Within r2SCAN ΔSCF on r2SCAN+rVV10 geometries, a surface Cu atom (bonded to 8 Cu, and to C and W of the adsorbate; 0.1 Å above the adsorbate-free surface's top heavy atom; one of 4 alike) beside reacted W(CO)6 (split into C5O5W (on Cu) and CO (on Cu)) on bare Cu(100) slab (at a coverage of 0.99/nm²) (remark: its lab check passed, but had no case like this; other products may be lower) is found to have a BE(Cu 2p3/2) relative to the Fermi edge with single-line experimental calibration of 932.79 eV, a copper 2p3/2 core-electron binding energy shift (ΔCEBE) from the same level in the substrate of -0.01 eV, a ΔBE_initial(Cu 2p3/2) vs. substrate peak of -0.12 eV and a Cu 2p3/2 XPS shift due to final-state effects, measured from the substrate's own peak of 0.11 eV.

Within rev-vdW-DF2, the band of the antisymmetric deformation of CH3 bonded to C (the lower in wavenumber of 2 such; one mode per cell) at the reacting site after the step AlMe2(OiPr) → AlMe(OiPr)* + Me* on bare ruthenium (0001) substrate (1.0 nm² surface cell) (remark: not checked against measurements; the product may have lower forms) is found to have an IR intensity per cell with the field normal to the surface of 0.4 km/mol.

H_i defect in amorphous In-Si oxide, cation ratio In:Si = 5:1 (155-atom cell, configuration 5, Fermi energy at the conduction band edge, ½H2 reference) was studied in HSE06 (relaxed in HSE06) (remark: a learned potential made the glass; not checked against measurements), where its E_form (q = +1, most stable site) equals -1.14 eV, its minimum formation energy across sites in the -1 charge state, excluding non-hydride configurations at -1 equals 1.19 eV and its most-stable-site formation energy (charge -1, OH plus two adjacent trapped electrons) equals -0.08 eV.

Within LAK on r2SCAN geometries, an O atom (bonded to 4 In; 2.72 Å from the defect) at interstitial H (charge -1; as H on metal; nearest metals In at 1.9 Å, In at 2.0 Å, In at 2.2 Å, In at 3.0 Å and Zn at 3.3 Å) in amorphous In-Zn-O with In:Zn = 2:1 (remark: such values missed their lab check; a learned potential made the glass; usually not the lowest form at this charge; includes a lasting rearrangement of the glass) is found to have a NQCC C_Q for ¹⁷O of -1.39 MHz.

Within r2SCAN+rVV10, a shorted capacitor of wurtzite Al0.67Sc0.33N (0001) between Pt(111) electrodes (8 cation planes thick, ordered alloy with zigzag chains of the rarer cation, fcc Pt strained to fit the film, abrupt single-domain model, with Ru in place of the metal of the electrode's first plane at its top interface, polarized away from the top interface, planes counted from the interface that the polarization points away from) (remark: not checked against measurements; an electrode reconstructed) is found to have an out-of-plane polar cation–anion displacement in cation layer 1 of 0.49 Å, an out-of-plane polar cation–anion displacement in cation layer 2 of 0.52 Å, an out-of-plane polar cation–anion displacement in cation layer 3 of 0.52 Å, an out-of-plane polar cation–anion displacement in cation layer 4 of 0.53 Å, an out-of-plane polar cation–anion displacement in cation layer 5 of 0.52 Å and an out-of-plane polar cation–anion displacement in cation layer 6 of 0.52 Å.

Within ωB97X-D3(BJ), gaseous Al(C2H5)2(NH2) is found to have a permanent dipole moment of 0.38 D.

Within r2SCAN molecular dynamics, the recoil ejection of F from the surface of fluorinated bixbyite In2O3(111), with 10.1 F per nm² (1.78 nm² slab at 0 K, outermost F launched along the outward normal, 1 bond to substrate In) (remark: not checked against measurements) is found to have a critical recoil energy of 4.22 eV and a ratio of the recoil energy threshold to the removal energy with atoms held fixed of 0.98.

Within r2SCAN on HSE06 geometries, a Mo dopant on a Si site in 4H-silicon carbide (4H polytype, charge -1, spin 3/2, on the quasi-cubic site of Si, about Cs symmetry, nucleus: Mo with 4 C at 2.05 to 2.09 Å, part of the defect and with the most spin) (remark: transition-metal guests' couplings missed their lab check; the orbital term is left out, and may be large) is found to have an a_iso for molybdenum-95 of 39.2 MHz and an anisotropic ⁹⁵Mo hyperfine constant b (A∥ = a + 2b) of -6.56 MHz.

Fe on Ga's site next to a vacancy of N in wurtzite GaN (P63mc) (net spin 5 μB at charge +3 and 4 μB at charge +2, in a metastable form at charge +3) was studied in DD-r2SCAN (remark: such values missed their lab check), where its classical (Franck-Condon) emission energy for radiative electron capture at charge +3 equals 3.12 eV and its vertical photoionization energy for hole emission from charge state +3 equals 0.57 eV.

Within PBEsol on rescaled r2SCAN geometries, a freestanding 3 nm (010) film of orthorhombic nickel monosilicide (NiSi) (Pnma, #62) (18-atomic-layer slab, ordered H adsorption on the top side at a coverage of 3.5 × 10¹⁴ atoms/cm², conduction along [001] at 300 K) (remark: not checked against measurements) is found to have a width-normalised Sharvin conductance GSh/W of 13.9 G₀/nm, an area-specific ballistic conductance G_bal/A of 0.360 ×10¹⁵ S/m², a (G_bal/A)/(G_bal/A)_bulk of 0.704, a fraction of bulk conductivity at the same constant scattering time of 0.455 and a ballistic conductance ratio G/G_clean (same crystallographic direction) of 0.848.

One N2 molecule in amorphous Y2O3 (at one cell's lowest site, centred 1.04 Å from the nearest atom of the undisturbed glass, closest contact N to Y 2.46 Å, at rest) was studied in r2SCAN+rVV10 (remark: a learned potential made the glass; bonds of the glass change), where its ω_harm of the guest (highest mode, fixed host) equals 2440 cm⁻¹, its harmonic vibrational frequency of the guest's 2nd highest mode with the glass atoms frozen equals 330 cm⁻¹, its 3rd highest guest harmonic frequency in the frozen-host approximation equals 300 cm⁻¹, its 4th highest harmonic normal-mode frequency of the gas species with the glass network fixed equals 230 cm⁻¹, its 5th highest harmonic normal-mode frequency of the gas species with the glass network fixed equals 170 cm⁻¹ and its 6th highest harmonic normal-mode frequency of the gas species with the glass network fixed equals 110 cm⁻¹.

Within HSE06-D3(BJ)//r2SCAN+rVV10, the reaction O-Ti(OEt)3* + H2O → O-Ti(OH)(OEt)2* + EtOH (co-reactant's ligand exchange; following O-H* + Ti(OEt)4 → O-Ti(OEt)3* + EtOH; the grafted Ti is bonded to one O and one OH of the surface) on hydroxylated anatase TiO2(001) (4.7 terminal OH nm⁻²) (1.28 nm² supercell) (remark: r2SCAN+rVV10 missed its lab check on barriers) is found to have an activation barrier from the adsorbed state of 0.65 eV, a TS energy vs. separated reactants of 0.20 eV, a reverse activation energy from the adsorbed products of 0.77 eV and an overall kinetic barrier for reaction and desorption (largest cumulative climb between any state and a later one) of 0.85 eV.

a-SiO2 with one OH per six Si and one extra Ni atom (Fermi energy at midgap) was studied in PBEsol on r2SCAN geometries (remark: not checked against measurements; the glass is a bond-switching model), where its minimum-energy charge state q equals 1 e.

Within HISS, a Cu dopant on a Zn site neighboring a vacancy on the Zn sublattice in wurtzite zinc oxide (M_tot = 4 μ_B at q = +1, M_tot = 3 μ_B at q = 0) (remark: the spin is unsure; such values missed their lab check) is found to have a classical (Franck-Condon) emission energy for radiative electron capture at charge +1 of 1.51 eV and a vertical photoionization energy for hole emission from charge state +1 of 1.96 eV.

The etch step (*N)2(*NH)HfF + HF(g) + H2O(g) → (*N)2HfF2···*NH2 + H2O(g) (HF adding across the Hf-N back bond (to *NH), with H2O as the proton's relay; Hf in place of the reacting Si atom; the site also has a dative bond to *NH) on β-phase Si3N4 (0001) surface functionalized with NH2 at 6.0 groups/nm² and NH at 6.0 groups/nm² (cell area 1.50 nm²) was studied in HSE06-D3(BJ)//r2SCAN+rVV10 (remark: r2SCAN+rVV10 missed its lab check on barriers), where its energy barrier from the adsorbed reactants to the transition state equals 0.68 eV.

Within PBEsol ΔSCF on r2SCAN+rVV10 geometries, a C atom (bonded to 3 H, and to Ti of the surface) of intact adsorbed CH3 on clean (100)-oriented TiN surface (at a coverage of 0.86/nm²) (remark: its lab check passed, but had no case like this; the hole is probably overscreened in this small cell) is found to have a BE(C 1s) relative to the Fermi edge with single-line experimental calibration of 283.13 eV.